DFT results

Task: estimate the PBEsol result for Cr-site Zr in B1 CrN (site fraction 1/16) (remark: not the ground state).
Answer: mean density of states in a window of roughly ±0.4 eV centred on E_F 0.914 states/eV per atom, spin polarization near the Fermi level 51.64 %, net spin magnetization integrated over the cell 30.91 Bohr magnetons and largest atomic spin magnetic moment 1.784 Bohr magnetons

Q: What does r2SCAN give for Ti-site Hf in TiWC (P3m1) (site fraction 1/9)?
A: The mean density of states in a window of roughly ±0.4 eV centred on E_F is 0.336 states/eV per atom.

Q: What does r2SCAN give for the neutral Ir self-interstitial in fcc Ir (27 atoms/cell)?
A: The mean density of states in a window of roughly ±0.4 eV centred on E_F is 0.896 states/eV per atom.

Task: estimate the PBE result for a neutral Ta vacancy (site 2 of 3) in HfTa2C3 (P2/m) (24-atom cell).
Answer: mean density of states in a window of roughly ±0.4 eV centred on E_F 0.216 states/eV per atom

Task: estimate the PBEsol result for Sb-site Pb in NbGeSb (P4/nmm) (site fraction 1/8).
Answer: mean density of states in a window of roughly ±0.4 eV centred on E_F 0.271 states/eV per atom

Task: estimate the PBEsol result for TiVGeSi3 (C2).
Answer: mean density of states in a window of roughly ±0.4 eV centred on E_F 0.367 states/eV per atom

Q: What does PBE give for a neutral vacancy on the Si sublattice in Ni2GeSi (Pmm2) (32 atoms/cell)?
A: The mean density of states in a window of roughly ±0.4 eV centred on E_F is 0.505 states/eV per atom.

Q: What does SCAN give for D019 ZrNi3?
A: The mean density of states in a window of roughly ±0.4 eV centred on E_F is 0.340 states/eV per atom.

Task: estimate the PBEsol result for Cu-site Pt (next to 4 Al and 4 Cu) in D03 Cu3Al (Fm-3m) (site fraction 1/24) (remark: doubtful: the k-mesh, or the interpolation on it, may be too coarse).
Answer: mean density of states in a window of roughly ±0.4 eV centred on E_F 0.265 states/eV per atom

Task: estimate the PBEsol result for a neutral C interstitial in WMoN2 (P3m1) (36 atoms/cell).
Answer: mean density of states in a window of roughly ±0.4 eV centred on E_F 0.496 states/eV per atom

Q: What does AM05 give for Mg substituting for Pb in Ga4PbSi (R3m) (1 in 4)?
A: The mean density of states in a window of roughly ±0.4 eV centred on E_F is 0.401 states/eV per atom.

Task: estimate the vdW-DF-C09 result for Ti5VO10 (Amm2).
Answer: mean density of states in a window of roughly ±0.4 eV centred on E_F 0.580 states/eV per atom, spin polarization near the Fermi level 51.96 % and largest atomic spin magnetic moment 1.944 Bohr magnetons

Task: estimate the LDA result for In substituting for Sn (site 2 of 2) in AgCuNiSn (Pmm2) (25% In).
Answer: mean density of states in a window of roughly ±0.4 eV centred on E_F 0.440 states/eV per atom

Q: What does r2SCAN give for Pb-site Ga in TaPbS2 (P63/mmc) (x_Ga = 25%)?
A: The mean density of states in a window of roughly ±0.4 eV centred on E_F is 0.319 states/eV per atom.

Task: estimate the r2SCAN result for Ge-site As (site 2 of 4) in Si8CGe7 (Amm2) (x_As = 14.3%).
Answer: mean density of states in a window of roughly ±0.4 eV centred on E_F 0.134 states/eV per atom

Task: estimate the PBEsol result for the (010) surface of orthorhombic PdGe (d_slab = 7.1 Å).
Answer: mean density of states in a window of roughly ±0.4 eV centred on E_F 0.420 states/eV per atom